Relaxed structures from a DFT study of Pb on Sb's site in BiSbTe3 (P2/m)

They can include metastable forms and reference structures, such as a clean host or a free molecule. Learned potentials proposed many of the starting structures, and made any amorphous part.

A periodic cell (Bi10PbSb9Te30, charge -1), relaxed in r2SCAN+rVV10:
50
Lattice="-7.5259 8.6777 0.0044 5.0161 4.3389 10.3884 2.5098 8.6777 -10.3928" pbc="T T T"
Te 2.509 8.682 -10.386
Sb 1.269 10.862 -8.373
Bi -2.513 13.026 -8.361
Te 0.097 8.659 -6.686
Te 0.083 12.978 -6.684
Te 3.734 10.849 -6.621
Te -3.756 15.165 -6.629
Te -1.211 6.517 -3.764
Te 2.484 8.541 -3.781
Te -1.356 10.831 -3.845
Te 2.48 13.17 -3.773
Te -1.19 15.166 -3.766
Te -5.116 13.015 -3.683
Pb 1.242 10.833 -2.063
Bi -2.498 12.972 -2.06
Bi 4.998 13.011 -2.06
Bi -2.512 17.313 -2.06
Sb 1.276 6.503 -2.028
Bi -2.497 8.681 -2.047
Sb -6.298 10.831 -1.977
Sb 1.272 15.174 -2.021
Te -0.003 4.329 0.015
Te -3.764 6.499 0.012
Te 3.756 6.504 -0.009
Te -0.026 8.637 0.05
Te 3.826 10.848 0.024
Te -3.754 10.852 0.007
Te -0.022 13.061 0.045
Te 3.783 15.174 -0.015
Te -0.005 17.36 0.019
Bi 2.511 4.36 2.035
Sb -1.236 6.519 1.995
Bi -5.029 8.678 2.033
Bi 2.517 8.691 2.018
Sb 6.285 10.842 1.993
Sb -1.222 10.857 1.978
Bi 2.509 13.026 2.025
Sb -1.229 15.202 1.988
Te -2.406 8.666 3.681
Te 5.105 8.694 3.702
Te 1.224 10.85 3.75
Te -2.408 13.004 3.684
Te 1.194 15.177 3.747
Te 1.236 6.532 3.752
Te 3.817 6.519 6.628
Te -3.736 10.832 6.626
Te -0.089 8.713 6.716
Te -0.113 13.017 6.722
Bi 2.533 8.673 8.361
Sb -1.289 10.84 8.418

A periodic cell (Bi20PbSb19Te60, charge -1), relaxed in r2SCAN+rVV10:
100
Lattice="10.0357 4.3389 -10.3972 -2.5098 13.0166 10.3928 12.5419 4.3389 10.384" pbc="T T T"
Te 10.031 4.342 -10.391
Te 7.593 4.352 -6.695
Te 11.222 6.511 -6.631
Te 6.2 6.507 -3.854
Te 10.034 4.205 -3.768
Te 13.857 6.495 -3.78
Te 10.03 8.799 -3.78
Bi 5.031 4.366 -2.076
Pb 8.766 6.511 -2.051
Bi 12.535 8.69 -2.073
Sb 16.283 6.504 -2.002
Sb 8.797 10.843 -2.048
Te 3.76 2.167 0.006
Te 7.501 4.299 0.037
Te 3.768 6.509 -0.01
Te 11.342 6.502 0.03
Te 7.501 8.713 0.029
Te 15.058 8.673 -0.015
Te 11.282 10.835 -0.041
Te 18.819 10.845 -0.005
Te 7.518 13.028 -0.005
Te 15.051 13.009 -0.012
Bi 2.505 4.337 2.031
Bi 10.021 4.343 2.008
Sb 6.295 6.511 1.969
Sb 13.809 6.509 1.974
Bi 2.514 8.686 2.013
Bi 10.021 8.669 2.002
Bi 17.538 8.662 2.029
Sb 6.286 10.841 1.979
Sb 13.805 10.843 1.976
Sb 21.33 10.834 1.997
Bi 10.023 13.005 2.009
Bi 17.545 13.01 2.026
Sb 6.286 15.164 1.997
Sb 13.804 15.2 1.989
Bi 10.033 17.354 2.029
Te 5.086 4.342 3.686
Te 1.206 6.54 3.735
Te 8.713 6.511 3.739
Te 5.088 8.686 3.682
Te 12.608 8.677 3.672
Te 8.713 10.842 3.739
Te 16.203 10.849 3.731
Te 5.082 13.034 3.698
Te 12.603 13.003 3.67
Te 20.134 13.02 3.689
Te 8.729 15.154 3.729
Te 16.233 15.187 3.746
Te 12.601 17.336 3.695
Te 16.257 6.513 3.764
Te 3.848 6.511 6.632
Te 11.358 6.503 6.631
Te 11.355 10.836 6.633
Te 3.835 10.853 6.636
Te 3.839 15.193 6.621
Te 11.37 15.165 6.633
Te 18.88 15.18 6.599
Te 7.457 4.33 6.697
Te -0.066 8.7 6.698
Te 7.461 8.674 6.699
Te 14.971 8.661 6.696
Te 7.46 12.986 6.697
Te 14.969 13.02 6.695
Te 14.983 17.35 6.69
Bi 17.572 12.998 8.307
Sb 6.288 15.189 8.347
Bi 10.034 17.339 8.325
Bi 17.577 17.346 8.348
Bi 10.046 4.336 8.358
Sb 6.262 6.505 8.399
Sb 13.784 6.5 8.399
Bi 2.527 8.682 8.361
Bi 10.046 8.672 8.362
Sb 6.26 10.843 8.402
Sb 13.782 10.84 8.393
Sb -1.27 10.851 8.404
Bi 2.53 13.031 8.363
Bi 10.053 13.012 8.36
Sb 13.793 15.189 8.394
Te 12.544 8.678 10.386
Te 1.256 10.849 10.383
Te 8.779 10.842 10.392
Te 5.011 13.005 10.404
Te 12.544 13.016 10.382
Te 8.783 15.182 10.387
Te 16.314 15.201 10.376
Te 12.548 17.356 10.389
Te 16.303 19.527 10.377
Sb 11.307 10.85 12.383
Bi 7.507 13.019 12.42
Sb 3.777 15.196 12.374
Sb 11.304 15.198 12.379
Bi 15.045 17.36 12.416
Te 10.104 13.024 14.074
Te 6.2 15.19 14.142
Te 13.735 15.191 14.136
Te 10.104 17.362 14.072
Te 8.849 15.187 17.02
Te 12.481 17.356 17.09

A periodic cell (Bi10PbSb9Te30, charge -1), relaxed in HSE06:
50
Lattice="-7.5259 8.6777 0.0044 5.0161 4.3389 10.3884 2.5098 8.6777 -10.3928" pbc="T T T"
Sb 1.271 10.874 -8.382
Bi -2.519 13.035 -8.373
Te 0.093 8.667 -6.724
Te 3.721 10.854 -6.659
Te 0.081 12.978 -6.715
Te -3.764 15.168 -6.668
Te 2.511 8.504 -3.752
Te -1.379 10.831 -3.813
Te -1.204 6.515 -3.724
Te 2.499 13.189 -3.742
Te -1.179 15.16 -3.726
Te -5.112 13.007 -3.646
Pb 1.243 10.827 -2.051
Sb 1.279 6.493 -2.028
Bi -2.492 8.682 -2.039
Sb -6.299 10.822 -1.964
Bi -2.495 12.963 -2.049
Bi 5.005 13.012 -2.044
Sb 1.274 15.171 -2.023
Bi -2.505 17.306 -2.05
Te -0.005 4.326 0.018
Te -3.766 6.499 0.015
Te 3.751 6.504 -0.009
Te -7.52 8.682 0.011
Te -3.754 10.849 0.007
Te 3.835 10.85 0.03
Te -0.026 13.065 0.048
Te 3.782 15.175 -0.012
Te -0.008 17.359 0.023
Te -0.034 8.633 0.055
Bi 2.508 4.361 2.022
Sb -1.234 6.531 1.988
Bi -5.038 8.68 2.023
Bi 2.512 8.695 2.002
Sb 6.286 10.848 1.984
Sb -1.222 10.864 1.969
Bi 2.505 13.03 2.012
Sb -1.222 15.204 1.979
Te -2.412 8.67 3.648
Te 1.229 6.54 3.706
Te 5.1 8.7 3.662
Te 1.21 10.856 3.71
Te -2.416 13.012 3.652
Te 1.18 15.183 3.709
Te 3.832 6.512 6.672
Te -0.084 8.71 6.749
Te -3.724 10.829 6.667
Te -0.113 13.007 6.759
Bi 2.541 8.671 8.377
Sb -1.293 10.831 8.428

A periodic cell (Bi10PbSb9Te30, net moment 1 μB), relaxed in HSE06:
50
Lattice="-7.5259 8.6777 0.0044 5.0161 4.3389 10.3884 2.5098 8.6777 -10.3928" pbc="T T T"
Sb 1.272 10.879 -8.376
Bi -2.524 13.024 -8.374
Te 0.099 8.66 -6.718
Te 3.721 10.841 -6.651
Te 0.081 12.976 -6.712
Te -3.766 15.154 -6.665
Te -1.19 6.513 -3.759
Te 2.514 8.494 -3.782
Te -1.363 10.828 -3.842
Te 2.508 13.18 -3.77
Te -1.166 15.159 -3.757
Te -5.103 12.996 -3.674
Sb 1.285 6.474 -2.057
Bi -2.484 8.674 -2.062
Pb 1.254 10.814 -2.08
Bi -2.478 12.957 -2.064
Bi 5.021 13.009 -2.066
Bi -2.49 17.302 -2.072
Sb -6.289 10.813 -1.976
Sb 1.284 15.164 -2.05
Te 0.001 4.316 0.006
Te -3.761 6.496 0.005
Te -0.027 8.628 0.045
Te -7.516 8.672 0
Te -3.746 10.838 -0.004
Te 3.84 10.844 0.023
Te -0.016 13.058 0.039
Te -3.771 15.173 -0.016
Te 3.788 15.174 -0.022
Te -0.003 17.351 0.01
Bi 2.512 4.354 2.025
Sb -1.234 6.536 1.985
Bi -5.035 8.671 2.026
Bi 2.516 8.688 2.006
Sb 6.286 10.845 1.985
Sb -1.214 10.858 1.958
Bi 2.508 13.021 2.014
Sb -1.223 15.191 1.971
Te 1.226 6.522 3.717
Te -2.406 8.666 3.651
Te 5.108 8.686 3.663
Te 1.213 10.842 3.718
Te -2.408 13.002 3.653
Te 1.18 15.17 3.712
Te 3.844 6.514 6.646
Te -3.712 10.829 6.639
Te -0.078 8.704 6.719
Te -0.106 13.003 6.733
Bi 2.546 8.666 8.358
Sb -1.282 10.824 8.41

A periodic cell (Bi10PbSb9Te30, charge -1), relaxed in DD-RSH-CAM:
50
Lattice="-7.5259 8.6777 0.0044 5.0161 4.3389 10.3884 2.5098 8.6777 -10.3928" pbc="T T T"
Sb 1.272 10.871 -8.378
Bi -2.517 13.031 -8.364
Te 0.097 8.664 -6.696
Te 0.083 12.977 -6.689
Te 3.726 10.854 -6.625
Te -3.759 15.164 -6.639
Te -1.209 6.515 -3.758
Te 2.501 8.515 -3.78
Te -1.372 10.831 -3.844
Te 2.49 13.185 -3.77
Te -1.185 15.161 -3.758
Te -5.115 13.01 -3.672
Pb 1.242 10.83 -2.056
Bi -2.496 12.966 -2.058
Bi 5.004 13.011 -2.055
Bi -2.506 17.308 -2.059
Sb 1.275 6.497 -2.03
Bi -2.494 8.681 -2.048
Sb -6.3 10.825 -1.968
Sb 1.27 15.173 -2.025
Te 0.005 0.004 0.006
Te -0.004 4.328 0.017
Te -3.765 6.499 0.015
Te 3.753 6.503 -0.01
Te -3.754 10.849 0.006
Te 3.833 10.849 0.03
Te -0.026 13.065 0.05
Te 3.781 15.175 -0.013
Te -0.008 17.358 0.021
Te -0.032 8.633 0.056
Bi 2.509 4.361 2.033
Sb -1.232 6.527 1.993
Bi -5.035 8.68 2.033
Bi 2.514 8.694 2.013
Sb 6.288 10.845 1.988
Sb -1.221 10.861 1.972
Bi 2.507 13.03 2.022
Sb -1.222 15.203 1.983
Te 1.235 6.542 3.739
Te -2.409 8.668 3.674
Te 5.104 8.698 3.69
Te 1.214 10.855 3.742
Te -2.411 13.009 3.678
Te 1.182 15.182 3.741
Te 3.827 6.514 6.639
Te -3.729 10.829 6.633
Te -0.086 8.713 6.722
Te -0.116 13.009 6.733
Bi 2.538 8.671 8.366
Sb -1.294 10.834 8.424

A periodic cell (Bi10PbSb9Te30, net moment 1 μB), relaxed in DD-RSH-CAM:
50
Lattice="-7.5259 8.6777 0.0044 5.0161 4.3389 10.3884 2.5098 8.6777 -10.3928" pbc="T T T"
Sb 1.274 10.876 -8.372
Bi -2.522 13.021 -8.365
Te 0.101 8.657 -6.693
Te 0.081 12.977 -6.69
Te 3.727 10.841 -6.62
Te -3.762 15.151 -6.638
Te -1.357 10.828 -3.87
Te -1.197 6.513 -3.789
Te 2.506 8.506 -3.806
Te 2.502 13.175 -3.795
Te -1.173 15.159 -3.787
Te -5.103 12.997 -3.698
Sb 1.282 6.477 -2.059
Bi -2.485 8.673 -2.07
Pb 1.253 10.817 -2.085
Bi -2.479 12.96 -2.072
Bi 5.02 13.009 -2.075
Sb 1.28 15.167 -2.052
Bi -2.492 17.304 -2.081
Sb -6.291 10.816 -1.981
Te 0.001 4.317 0.005
Te -3.761 6.496 0.005
Te -0.025 8.629 0.046
Te -7.516 8.672 0
Te -3.747 10.839 -0.004
Te 3.838 10.842 0.023
Te -0.015 13.058 0.041
Te -3.769 15.171 -0.017
Te 3.787 15.175 -0.023
Te -0.002 17.35 0.009
Bi 2.512 4.354 2.035
Sb -1.231 6.531 1.989
Bi -5.032 8.671 2.036
Bi 2.518 8.687 2.016
Sb 6.288 10.842 1.988
Sb -1.213 10.855 1.963
Bi 2.509 13.02 2.023
Sb -1.223 15.189 1.976
Te 1.232 6.522 3.748
Te -2.404 8.663 3.676
Te 5.11 8.683 3.688
Te 1.218 10.841 3.748
Te -2.406 12.999 3.678
Te 1.184 15.17 3.742
Te 3.838 6.516 6.615
Te -3.717 10.829 6.607
Te -0.077 8.708 6.694
Te -0.107 13.006 6.709
Bi 2.544 8.666 8.347
Sb -1.284 10.826 8.406
